Computed values

r2SCAN predicts that Al-site Cd in the core of the 90° Al-core Shockley partial in AlSb (aluminium antimonide) [F-43m, #216] (Burgers vector 1/6⟨112⟩, line along ⟨110⟩, glide plane (111), core structure: glide set, with the double-period reconstruction, one defect per 17.5 Å of line) has a d_min(Cd–X) in bulk, X = any neighboring atom, charge state -1 of 2.77 angstrom and a net charge on the cadmium atom from Löwdin population analysis, for the bulk defect with total charge -1 of 1.20 e.